At the DFT (PBEsol) level, kagome LuMn6Sn6 (P6/mmm, hexagonal) (FM) (remark: doubtful: it includes the strain energy of another functional's geometry) shows a formation enthalpy of -0.12 eV/atom.